Calculated properties

formula; symmetry; case; method; result
δ-WN; #187; +3.6% uniaxial strain along [1-100]; AM05; "density of electronic states g(E) within roughly 0.2 eV on either side of the Fermi level 0.534 states/eV per atom; Fermi velocity averaged over the Fermi surface 6.741 10⁵ m/s"
YFe5; #191; -3% biaxial strain in the (0001) plane, other dimensions held; GGA-PBEsol; "density of electronic states g(E) within roughly 0.2 eV on either side of the Fermi level 0.881 states/eV per atom; near-EF spin polarization -2.30 %; largest local magnetic moment (spin contribution) 1.855 μB; avg. in-plane stress (+ = tension) -12.30 GPa"
Mo2Ni3Ag3; #6; +3% shear strain between [010] and [100]; GGA-PBE; "density of electronic states g(E) within roughly 0.2 eV on either side of the Fermi level 0.935 states/eV per atom; elastic strain energy 2.079 meV/atom; shear stress σs 1.477 GPa"
TiTa2NbC4; R3m; -2% biaxial strain in the (0001) plane; GGA-PBEsol; "density of electronic states g(E) within roughly 0.2 eV on either side of the Fermi level 0.300 states/eV per atom; elastic strain energy 17.78 meV/atom; avg. in-plane stress (+ = tension) -13.53 GPa"